Computed values

nickel molybdenum chloride (Ni2Mo3Cl14) (P1) by r²SCAN+U+rVV10 -> average volume per atom 23.1 Å³ per atom
Ag2HgGeTe4 (I-42m) by r²SCAN+D4 -> shear modulus 14 GPa, elastic modulus (E) 37 GPa
zinc niobium telluride (Zn2Nb2Te5) (Fdd2) by r²SCAN+rVV10 -> theoretical density 6.67 g/cm3, energy above the convex hull of competing phases 74 meV/atom, E_coh per atom 3.74 eV atom⁻¹
CaAuOF (R3m) by hybrid DFT (HSE06) -> calculated smallest valence-to-conduction band separation at the same k-point 4.17 eV
Cu3In3Ga2P2S6 (I-42m) by r²SCAN+rVV10 -> average volume per atom 20.7 Å³ per atom
tantalum telluride (Ta3Te) (P2_1/m) by DFT (r2SCAN) -> average volume per atom 22.8 Å³ per atom
AgMn2InTe4 (I-42m) by r²SCAN+rVV10 -> maximum local magnetic moment 4.32 Bohr magnetons, magnetisation μ_0M 0.00 T, energetic preference for ferromagnetism over the lowest-lying alternative ordering -67 meV per magnetic atom
WNiBe (Pnma), (102) surface, no spin by DFT (r2SCAN) -> surface energy σ 3.39 J/m2
tantalum molybdenum oxide (TaMoO) (P4/mmm) by DFT (r2SCAN) -> net magnetization 0.00 μB per atom
strontium cobalt iron nitride (Sr4CoFeN4) (P2_1/m) by DFT (r2SCAN) -> average volume per atom 18.7 Å³ per atom
Ti2RhCu2Ge2Si2 (Cmcm) by DFT (r2SCAN) -> average volume per atom 14.2 Å³ per atom
lanthanum copper zirconium nitride (LaCuZrN2) (P4/mmm) by DFT (r2SCAN) -> calculated bandgap energy 0.00 eV
magnesium nickel rhodium boride (Mg2NiRh5B2) (P4/mbm), (110) slab by DFT (r2SCAN) -> surface energy σ 2.04 J/m2
FeOF (P-6m2) by r²SCAN+U -> theoretical density 4.08 g/cm3 [observed: FeOF (rutile, P42/mnm): density = 4.53 g/cm³ (directly observed density)]
thallium mercury sulfide (Tl2HgS4) (I-4) by r²SCAN+rVV10 -> average volume per atom 26.2 Å³ per atom
nickel gold sulfide (NiAu4S3) (C2/m) by DFT (r2SCAN) -> theoretical density 7.75 g/cm3, energy above the convex hull of competing phases 74 meV/atom, E_coh per atom 3.54 eV atom⁻¹